vitreous ZnSnO3, one H2 molecule
functional: transition-state theory on r2SCAN+rVV10
remark: not checked against measurements; a learned potential made the glass; for the intact gas, which may also react with the glass; uncertain by an order of magnitude or more; a real film may be far more permeable; in some cells one of the path's saddles is unconfirmed, so the barrier may be too low, or a lower path may be missing, or the gas reacts beyond the saddle, or the energy may include a settling of the glass
log10 permeability in mol/(m s Pa) at 25 °C (dilute-gas limit, median of 3 cells): -44.1
log10 permeability in mol/(m s Pa) at 200 °C (dilute-gas limit, median of 3 cells): -32.9
log10 permeability in mol/(m s Pa) at 400 °C (dilute-gas limit, median of 3 cells): -27.2